DFT results

[RPBE//r2SCAN+rVV10] Si(111), with one F on each top Si atom, etch step (*Si)3SiF + H2O(g) + H2O(g) → (*Si)3Si(OH) + HF(g) + H2O(g) (H2O replacing F, with a second H2O as the proton's relay), 1.15 nm² cell (remark: not checked against measurements): ΔEco-ads of the two molecules prior to reaction (negative means binding) = 0.18 eV, reaction energy at infinite separation of both reactants and products = 0.33 eV, reaction energy before product desorption, relative to the separated reactants = 0.30 eV, energy to desorb both gaseous products = 0.03 eV
[r2SCAN+rVV10] α-cristobalite SiO2(101) terminated by 4.9 non-geminal single silanol groups per nm², reaction O-H* + SiMe3(NMe2) + NH3 → O-SiMe3* + HNMe2 + NH3 (first ligand exchange), A = 1.63 nm² per surface cell (remark: not checked against measurements): joint adsorption energy of the two molecules in the pre-reaction state, bound if negative = -1.64 eV, E_rxn (separated products vs. separated reactants) = -0.92 eV, energy of reaction from isolated reactants to isolated products, at the best site identified = -1.01 eV, reaction energy ΔE, separated reactants → adsorbed products (before desorption) = -2.21 eV, ΔE_des for release of both gas-phase products = 1.29 eV
[HSE06-D3(BJ)//r2SCAN+rVV10 with a ωB97M-V cluster correction] Si0.5Ge0.5(100), with OH on each dimer's Si and H on its Ge, on alternate sides of the row, etch step (*Ge)(*GeH)(*Si)Si(OH) + HF(g) + HF(g) → (*Ge)(*Si)SiF(OH) + *GeH2 + HF(g) (HF breaking the Si-Ge dimer bond, with a second HF as the proton's relay), at the Si that starts bonded to O at 1.66, Si at 2.36, Ge at 2.40 and Ge at 2.46 Å, whose 2.46 Å bond breaks, 1.22 nm² cell (remark: not checked against measurements; one random arrangement of the alloy): pre-reaction coadsorption energy of the two molecules (negative values indicate binding) = -1.09 eV, energy of reaction for infinitely separated reactants and products = -1.49 eV, energy of the adsorbed products relative to the separated reactants = -1.94 eV, E_des of the gaseous product = 0.45 eV
[HSE06-D3(BJ)//r2SCAN+rVV10] β-Si3N4(10-10) with 4.5 NH2 and 4.5 NH per nm², etch step (*N)3Si(NH2) + HF(g) + HF(g) → (*N)2SiF(NH2) + *NH + HF(g) (HF breaking the Si-N back bond, with a second HF as the proton's relay), 1.32 nm² cell (remark: not checked against measurements; a lower adsorbed state, with the proton already passed, may exist; a proton is already shared or passed in the adsorbed state): pre-reaction coadsorption energy of the two molecules (negative values indicate binding) = -1.84 eV